First-principles data

Within MACE-MPA-0 (machine-learned potential), Cd$_5$SeTe$_4$ [I4/mmm] is found to have a formation energy of -0.34 eV atom⁻¹.

Cs$_2$FCl [R$\bar{3}$m] was studied in r2SCAN, where its computed minimum direct band gap equals 5.632 eV.

Within PW91, IrCu [Pm$\bar{3}$m] (remark: doubtful: it includes the strain energy of another functional's geometry) is found to have a structural energy difference relative to the C2/m form of -150.4 meV/atom.

Within PBEsol+U, HfZrGe$_2$O$_8$ [Pm] is found to have an effective mass of electrons of 0.36 m_0.

Ba$_3$ZrSn$_2$O$_9$ [P4/mmm] was studied in rigid-ion Morse (force field), where its bulk modulus B$_0$ equals 163 GPa.

CaZn$_2$P$_2$ [P$\bar{3}$m1] (biaxially strained by -1.5% in the (11$\bar{2}$0) plane) was studied in PBEsol, where its lowest zone-center optical phonon frequency (negative if imaginary) equals 90.49 cm⁻¹.

MnNiF4 [P-4m2] was studied in PBE+U, where its net spin moment equals 0.00 μ_B/atom.

Within revPBE, TaVO$_4$ [Cmmm] is found to have a formation energy of -2.58 eV atom⁻¹.